Crystal	System	Functional	Remark	Energy of a triplet state above the singlet [eV]
vacuum-separated Hf₀.₅Zr₀.₅O₂ (1̄01) slab containing 8 cation layers and constructed from the monoclinic structure (space group P21/c)	Hf and Zr in alternate planes, with 1 × (O added as a peroxide) on each face per 35 Å² cell	r2SCAN+rVV10	not checked against measurements; rough	3.4
free-standing HfO₂ slab (parent phase: antipolar orthorhombic Pbca, orientation: (001), cation layers: 6)	indexed on a 10.0 × 5.2 × 5.0 Å cell, with 2 × (O replaced by 2 F) on each face per 52 Å² cell	r2SCAN+rVV10	not checked against measurements; rough	5.0
free-standing (001) slab of tetragonal (P42/nmc) ZrO₂ with 6 cation layers	indexed on a 3.6 × 3.6 × 5.2 Å cell, with 2 × (O added as a peroxide) on each face per 26 Å² cell	r2SCAN+rVV10	not checked against measurements; rough	3.9
(0001) slab in vacuum with 4 cation layers cleaved from bulk wurtzite ZnO (space group P6_3mc)	2×2 cell, with 1 × (O²⁻ added on the positive face and O²⁻ taken off on the negative face) per 36 Å² cell	r2SCAN+rVV10	not checked against measurements; rough	2.1